Simulation summary

LiTiO$_{2}$ (Fddd, no. 70) by r2SCAN+U => ⟨q$_{Bader}$⟩(Li) 0.89 e, ⟨q$_{Bader}$⟩(Ti) 2.02 e, ⟨q$_{Bader}$⟩(O) -1.46 e
Sc2Ni2Be (C2/c) by r2SCAN meta-GGA => ⟨q$_{Bader}$⟩(Sc) 1.47 e, ⟨q$_{Bader}$⟩(Ni) -1.95 e, ⟨q$_{Bader}$⟩(Be) 0.95 e
Lu$_{5}$Ge$_{3}$O (I4/mcm, no. 140) by r2SCAN meta-GGA => ⟨q$_{Bader}$⟩(Lu) 1.56 e, ⟨q$_{Bader}$⟩(Ge) -2.11 e, ⟨q$_{Bader}$⟩(O) -1.47 e
ZrPdAgIn (F-43m, no. 216) by r2SCAN meta-GGA => ⟨q$_{Bader}$⟩(Zr) 1.61 e, ⟨q$_{Bader}$⟩(Pd) -1.12 e, ⟨q$_{Bader}$⟩(Ag) -0.66 e, ⟨q$_{Bader}$⟩(In) 0.17 e
Cu(BF$_{4}$)F (C2/c, no. 15) by r2SCAN+U => ⟨q$_{Bader}$⟩(Cu) 1.50 e, ⟨q$_{Bader}$⟩(B) 2.52 e, ⟨q$_{Bader}$⟩(F) -0.81 e
PdHf$_{3}$S$_{6}$ (R-3, no. 148) by r2SCAN meta-GGA => ⟨q$_{Bader}$⟩(Pd) 0.26 e, ⟨q$_{Bader}$⟩(Hf) 2.17 e, ⟨q$_{Bader}$⟩(S) -1.13 e
ScTaAl$_{2}$ (Pmmm, no. 47) by r2SCAN meta-GGA => ⟨q$_{Bader}$⟩(Sc) 1.23 e, ⟨q$_{Bader}$⟩(Ta) -0.46 e, ⟨q$_{Bader}$⟩(Al) -0.39 e
Sr$_{5}$In$_{2}$Ga (Pbam, no. 55) by r2SCAN meta-GGA => ⟨q$_{Bader}$⟩(Sr) 1.20 e, ⟨q$_{Bader}$⟩(In) -1.97 e, ⟨q$_{Bader}$⟩(Ga) -2.04 e